Simulation summary

We ran DFT-LDA on tetragonal AgO in P42/mmc, no. 131 (+0.8% biaxial strain parallel to (001)) and found that its average DOS within approximately ±0.2 eV of the Fermi level is 0.432 states/eV per atom and its mean magnitude of the group velocity on the Fermi surface is 3.648 10⁵ m/s.